monoclinic MnN2O2 (No. 11) by r²SCAN+rVV10 → electron band mass 10.00 m₀